1. PbSiGe2 (R3m): PBEsol V/N 26.0 Å^3/atom
2. KNaI2 (R-3m): PBEsol V/N 37.5 Å^3/atom